Computed values

crystal, symmetry, theory, mean atomic volume [Å³/atom]
Zr2B, "R3m, #160", HISS, 17.1